Calculated properties

formula, space group, case, functional, result
tetragonal intermetallic Li2MgCdBi2, P-4m2, -, r2SCAN+rVV10, VB1–VB2 splitting 0.00 eV
orthorhombic calcium protactinium sulfide (Ca2PaS4), Pbam, -, DFT-r2SCAN, formation energy -2.19 eV atom⁻¹
rhombohedral intermetallic MgAu6Zn8, R-3, -, DFT-r2SCAN, real permittivity ε′ at 633 nm -5.9; imaginary relative permittivity (2nk) at 633 nm 15
tetragonal lanthanum iridium silicide (LaIr4Si2), P42/mnm, -, DFT-r2SCAN, ρλ product along the least favorable axis 27.6 ×10⁻¹⁶ Ω m²
monoclinic calcium platinum nitride (Ca6Pt2N), P21/c, -, DFT-r2SCAN, stiffness matrix element C46 -1.1 GPa
orthorhombic lanthanum iridium phosphide (LaIr5P2), Immm, Mössbauer signal from 193Ir nuclei, DFT-r2SCAN, ⟨δ⟩ relative to Ir metal -0.42 mm/s
rhombohedral intermetallic ScFeCo2, R-3m, -, DFT-r2SCAN, average Bader charge of Sc 1.52 e; average Bader charge of Fe -0.22 e; average Bader charge of Co -0.65 e
trigonal EuNi(OH)2Cl2, P3m1, -, r2SCAN+U+rVV10, magnetic moment on the europium atom 6.57 Bohr magnetons; magnetic moment on the nickel atom -1.67 Bohr magnetons
hexagonal nickel silicide (Ni2Si), P-62m, -, DFT-r2SCAN, real permittivity ε′ at 633 nm -2.9; imaginary relative permittivity (2nk) at 633 nm 21
tetragonal intermetallic HfPd2Zn, I4/mmm, -, DFT-r2SCAN, ρλ product along the least favorable axis 42.9 ×10⁻¹⁶ Ω m²
monoclinic intermetallic La2IrGa2, C2/m, -, DFT-r2SCAN, real permittivity ε′ at 633 nm 0.69; imaginary relative permittivity (2nk) at 633 nm 18
monoclinic intermetallic Sr6IrPd, C2/m, -, r2SCAN+rVV10, real permittivity ε′ at 633 nm -5.0; imaginary relative permittivity (2nk) at 633 nm 9.3